Calculated properties

Crystal & Space group & System & Functional & Calculated minimum direct band gap [eV] & experiment \\
\hline
vacancy-ordered double perovskite Cs2SnBr6 & Fm-3m & - & PBEsol & 1.263 & - \\
B1 SrS & - & +1% strain applied along the [001] axis & GW (G₀W₀@PBE) & 4.407 & unstrained SrS (NaCl structure, Fm-3m): smallest direct gap = 4.83 eV (2 K, at X) \\
cubic GaP & - & - & PBE+D3(BJ) & 1.895 & smallest direct gap = 2.8 eV (zincblende, 0 K) \\
GaBP2 & P-4m2 & P = 3 GPa & PBEsol0 & 2.035 & - \\
rock-salt SrSe & Fm-3m & - & GW (G₀W₀@PBE) & 4.115 & smallest direct gap = 4.47 eV (NaCl type, single crystal, 2 K, direct gap at X point) \\
ZnO & F-43m & +3% biaxial strain in the (111) plane & HSE06@PBE & 2.286 & unstrained ZnO (zinc blende, F-43m): band gap = 3.27 eV \\
HfPtSi & F-43m & - & GW (G₀W₀@PBE) & 2.749 & - \\
PbCl2 & Fm-3m & in the BaCl2 lattice & PBEsol & 3.429 & unstrained PbCl2 (orthorhombic, Pnma): band gap = 4.86 eV (5 K, from n=1 and n=2 excitons, assumed hydrogenic, exciton series) \\